Computed values

r2SCAN predicts that orthorhombic Y3Ir3Zn in No. 63 has an elastic constant (C11) of 169 GPa, an elastic constant (C12) of 94.5 GPa, an elastic constant (C13) of 102 GPa, an elastic constant (C22) of 173 GPa, an elastic constant (C23) of 110 GPa and an elastic constant (C33) of 159 GPa.
r2SCAN gives rhombohedral CsAuF6 in No. 148 an elastic constant (C11) of 29.9 GPa, an elastic constant (C12) of 10.1 GPa, an elastic constant (C13) of 5.2 GPa, an elastic constant (C33) of 35.4 GPa, an elastic constant (C44) of 2.3 GPa and an elastic constant (C14) of 0.2 GPa.
r2SCAN+U+rVV10 predicts that monoclinic WP5O15 in No. 11 has an elastic constant (C44) of 17.0 GPa, an elastic constant (C55) of 17.8 GPa, an elastic constant (C66) of 26.1 GPa, an elastic constant (C15) of -9.1 GPa, an elastic constant (C25) of -2.2 GPa and an elastic constant (C35) of 11.1 GPa.
r2SCAN predicts that orthorhombic CaY5Zn6 in No. 65 has an elastic constant (C11) of 116 GPa, an elastic constant (C12) of 21.8 GPa, an elastic constant (C13) of 44.0 GPa, an elastic constant (C22) of 115 GPa, an elastic constant (C23) of 43.4 GPa and an elastic constant (C33) of 93.0 GPa.
r2SCAN predicts that tetragonal Ti2AuSi2 in No. 127 has an elastic constant (C11) of 258 GPa, an elastic constant (C12) of 124 GPa, an elastic constant (C13) of 113 GPa, an elastic constant (C33) of 216 GPa, an elastic constant (C44) of 120 GPa and an elastic constant (C66) of 94.7 GPa.
r2SCAN predicts that Mn2Co2Ir2GaSi in P-4m2 has an elastic constant (C11) of 376 GPa, an elastic constant (C12) of 109 GPa, an elastic constant (C13) of 184 GPa, an elastic constant (C33) of 291 GPa, an elastic constant (C44) of 133 GPa and an elastic constant (C66) of 58.3 GPa.
r2SCAN predicts that rhombohedral Zn3B7O13Cl boracite has an elastic constant (C11) of 298 GPa, an elastic constant (C12) of 97.3 GPa, an elastic constant (C13) of 82.0 GPa, an elastic constant (C33) of 252 GPa, an elastic constant (C44) of 94.3 GPa and an elastic constant (C14) of -10.9 GPa.
r2SCAN gives Ca3Al3TaSi2O14 in P321 an elastic constant (C11) of 165 GPa, an elastic constant (C12) of 74.6 GPa, an elastic constant (C13) of 80.3 GPa, an elastic constant (C33) of 241 GPa, an elastic constant (C44) of 51.3 GPa and an elastic constant (C14) of -1.0 GPa.
r2SCAN gives Y7Fe4C9 in C2/m an elastic constant (C44) of 42.3 GPa, an elastic constant (C55) of 80.3 GPa, an elastic constant (C66) of 38.4 GPa, an elastic constant (C15) of 17.3 GPa, an elastic constant (C25) of 1.1 GPa and an elastic constant (C35) of -31.3 GPa.
r2SCAN gives monoclinic BeSnAsP in No. 9 an elastic constant (C11) of 150 GPa, an elastic constant (C12) of 22.1 GPa, an elastic constant (C13) of 48.0 GPa, an elastic constant (C22) of 150 GPa, an elastic constant (C23) of 47.8 GPa and an elastic constant (C33) of 122 GPa.
r2SCAN predicts that orthorhombic Sc2ZrRu3Ge3 in No. 38 has an elastic constant (C44) of 94.3 GPa, an elastic constant (C55) of 114 GPa and an elastic constant (C66) of 112 GPa.
r2SCAN+U predicts that orthorhombic ZnMnO(AsO4) in No. 62 has an elastic constant (C11) of 69.7 GPa, an elastic constant (C12) of 36.1 GPa, an elastic constant (C13) of 43.9 GPa, an elastic constant (C22) of 128 GPa, an elastic constant (C23) of 76.4 GPa and an elastic constant (C33) of 170 GPa.
r2SCAN gives orthorhombic LaNi3Cu2 in No. 65 an elastic constant (C11) of 182 GPa, an elastic constant (C12) of 104 GPa, an elastic constant (C13) of 82.9 GPa, an elastic constant (C22) of 202 GPa, an elastic constant (C23) of 92.9 GPa and an elastic constant (C33) of 245 GPa.
r2SCAN+U gives triclinic ZnMnP2O7 in No. 2 an elastic constant (C45) of -5.0 GPa, an elastic constant (C46) of -11.2 GPa and an elastic constant (C56) of -1.1 GPa.
r2SCAN+rVV10 gives monoclinic Y6Pt2Te3Se in No. 12 an elastic constant (C46) of 12.3 GPa.
r2SCAN predicts that orthorhombic Ti6VBi in No. 38 (remark: elastically unstable) has an elastic constant (C11) of 166 GPa, an elastic constant (C12) of 103 GPa, an elastic constant (C13) of 44.5 GPa, an elastic constant (C22) of 137 GPa, an elastic constant (C23) of 84.2 GPa and an elastic constant (C33) of 164 GPa.
r2SCAN gives hexagonal Ru9Al3B8 in No. 189 an elastic constant (C11) of 456 GPa, an elastic constant (C12) of 227 GPa, an elastic constant (C13) of 166 GPa, an elastic constant (C33) of 540 GPa and an elastic constant (C44) of 146 GPa.
r2SCAN predicts that monoclinic Zr3Fe2Pd2As4 in No. 6 has an elastic constant (C46) of 0.7 GPa.
r2SCAN+rVV10 gives cubic Gd3Au3Bi4 in No. 220 an elastic constant (C11) of 128 GPa, an elastic constant (C12) of 55.8 GPa and an elastic constant (C44) of 41.5 GPa.
r2SCAN+rVV10 predicts that monoclinic Ba2Ag2S3 in No. 12 has an elastic constant (C44) of 42.7 GPa, an elastic constant (C55) of 27.5 GPa, an elastic constant (C66) of 2.2 GPa, an elastic constant (C15) of 8.6 GPa, an elastic constant (C25) of 0.1 GPa and an elastic constant (C35) of -2.4 GPa.
r2SCAN predicts that monoclinic SrLa8Ir5 in No. 12 has an elastic constant (C46) of 3.6 GPa.
r2SCAN+rVV10 gives hexagonal Sr3Ca2P3 in No. 193 an elastic constant (C11) of 109 GPa, an elastic constant (C12) of 38.0 GPa, an elastic constant (C13) of 17.4 GPa, an elastic constant (C33) of 67.6 GPa and an elastic constant (C44) of 18.7 GPa.
r2SCAN+U predicts that farringtonite-type Co3(PO4)2 has an elastic constant (C46) of 0.1 GPa.
r2SCAN predicts that monoclinic K3NaW2O8 in No. 15 has an elastic constant (C11) of 44.8 GPa, an elastic constant (C12) of 26.0 GPa, an elastic constant (C13) of 8.6 GPa, an elastic constant (C22) of 57.6 GPa, an elastic constant (C23) of 15.5 GPa and an elastic constant (C33) of 80.6 GPa.